Computed values

PBE gives LuAlSn [Imma] a N(E) within ~0.2 eV of E_F of 0.432 states/eV per atom.

PBE predicts that Ge2SbGaTe5 [P3m1] (ε_biax = +1.6% in the (0001) plane) (remark: doubtful) has a N(E) within ~0.2 eV of E_F of 0.234 states/eV per atom.

PBEsol gives B2 MgLa [Pm-3m] a N(E) within ~0.2 eV of E_F of 0.982 states/eV per atom, a ⟨v_F⟩ of 3.737 10⁵ m/s, a free-carrier plasma energy averaged over all directions of 3.819 eV and a ρ × λ (directional average) of 14.49 10⁻¹⁶ Ω m².

PBEsol gives MnP-type NiSi (ε_biax = +2.4% in the (100) plane) a N(E) within ~0.2 eV of E_F of 0.309 states/eV per atom.

LAK gives B20 AlPt [P213] (remark: doubtful) a N(E) within ~0.2 eV of E_F of 0.149 states/eV per atom.

LDA predicts that TiPt2PdSi4 [Pm] has a N(E) within ~0.2 eV of E_F of 0.578 states/eV per atom.

r2SCAN gives Co2RuSi6 [Immm] a N(E) within ~0.2 eV of E_F of 0.429 states/eV per atom.

PBEsol predicts that PtNiCu3 [P3m1] (remark: doubtful) has a N(E) within ~0.2 eV of E_F of 0.775 states/eV per atom.